Simulation summary

Within rVV10, the tungsten titanium molybdenum selenide WTiMo2Se8 in Imm2, No. 44 is found to have a N(E) within ~0.4 eV of EF of 0.366 states/eV per atom.